Simulation summary

When polar orthorhombic HfO₂ (space group 29) with cation-site Y at 6.25% and compensating O vacancies on 1.56% of the O sublattice ((111) film at -1% biaxial strain, one quasi-random Hf30Y2O63 cell, lowest unconstrained path found for polarization reversal in 32 formula units) is calculated with HSE06 on r2SCAN+rVV10 geometries (remark: not checked against measurements), the switching barrier is 31.6 meV per formula unit.